Calculated properties

3C-SiC(110) (F-43m), 6.2-Å-thick slab passivated with hydrogen; GGA-PBEsol; ionization potential (IP) 5.15 eV
monoclinic Al3InP2Sb2(010) (Cm), 8.4 Å thick film; HSEsol; ionization potential (IP) 5.66 eV
Mo2WTe6, nanosheet; RPBE; ionization potential (IP) 4.71 eV
c-Si(111), 9.5-Å-thick slab passivated with hydrogen; GGA-PBEsol; ionization potential (IP) 4.77 eV
hexagonal InTe (P63/mmc), nanosheet, 1-layer; HSE; ionization potential (IP) 5.86 eV
orthorhombic SrI2(001) (Pnma), 8.5 Å thick film; PBE0@PBE; ionization potential (IP) 7.44 eV
In3Al2As2Sb3 (R3m), (11-20) surface, 6.7 Å film; GGA-PBE; ionization potential (IP) 4.90 eV
monoclinic Cu2WS2Se2 (P2), nanosheet, 1-layer; PBE+D3(BJ); ionization potential (IP) 5.39 eV